PBE gives Al4PAs3 (Cm) an E_form of -0.52 eV per atom.
r2SCAN predicts that Ba₂InSbO₆ (P4/mmm) has an E_form of -2.34 eV per atom.
SevenNet-l3i5 (machine-learned potential) predicts that Sr₅Ag₄Al (P4/mmm) has an E_form of -0.25 eV per atom.
PET-MAD-S 1.6 (machine-learned potential) gives NaYSeTe (R3m) an E_form of -1.80 eV per atom.
revTPSS predicts that NbMoSe₂Te₂ (Pm) (remark: doubtful: it includes the strain energy of another functional's geometry) has an E_form of -0.54 eV per atom.
PBEsol predicts that Y2AsPO8 (I-4m2) has an E_form of -2.81 eV per atom.
RPBE gives ordered PbSe₀.₅Te₀.₅ (P3m1) an E_form of -0.43 eV per atom.
PBEsol gives Ag₃Li₃Ga₂ (P6̄m2) an E_form of -0.19 eV per atom.
PBE+U predicts that Cs₂KNiF₆ (Fm3̄m) has an E_form of -2.67 eV per atom.
PET-MAD-S 1.6 (machine-learned potential) predicts that ordered ZnS₀.₆Se₀.₄ (R3m) has an E_form of -0.95 eV per atom.
r2SCAN predicts that a 2D sheet of Pb₃GeSe₄ (remark: doubtful: it includes the strain energy of another functional's geometry) has an E_form of -0.25 eV per atom.
PBE gives ScVSi2S2 (P4mm) an E_form of -0.82 eV per atom.
rSCAN gives delta-TaN (Fm-3m) (remark: doubtful: it includes the strain energy of another functional's geometry) an E_form of -1.00 eV per atom. Experimentally, TaN (phase not stated) has a formation enthalpy of -58.2 kcal/mol (298 K).
LDA gives Ag₆InPb (P4/mmm) an E_form of 0.02 eV per atom.
PBE predicts that Mg₂WB₆ (P6/mmm) (remark: doubtful: it includes the strain energy of another functional's geometry) has an E_form of -0.15 eV per atom.
r2SCAN gives ZrSiO₄ (Cm) an E_form of -3.25 eV per atom. Measurements on ZrSiO4 (zircon, I41/amd) find a formation enthalpy of -2033.4 kJ/mol.
PBE gives SrCaRu₂O₆ (P4/mmm) (remark: doubtful: it includes the strain energy of another functional's geometry) an E_form of -1.73 eV per atom.
SCAN predicts that Zr3NbN4 (Pm-3m) (remark: doubtful: it includes the strain energy of another functional's geometry) has an E_form of -1.74 eV per atom.
PBE gives ordered Sn₀.₅Si₀.₅O₂ (R3̄m) (remark: doubtful) an E_form of -1.99 eV per atom.
PBEsol gives Lu₃ZrSe₄ (Pm3̄m) an E_form of -1.48 eV per atom.
SevenNet-l3i5 (machine-learned potential) predicts that Al₃B₅N₈ (P3m1) (remark: doubtful: it includes the strain energy of another functional's geometry) has an E_form of -0.59 eV per atom.
rSCAN gives Ga₄P (P4̄3m) (remark: doubtful: it includes the strain energy of another functional's geometry) an E_form of 0.19 eV per atom.
PBEsol gives LiAgCuTe₂ (C2/m) an E_form of -0.05 eV per atom.
AM05 gives Zr₄In₂BO (P3̄m1) (remark: doubtful: it includes the strain energy of another functional's geometry) an E_form of -0.97 eV per atom.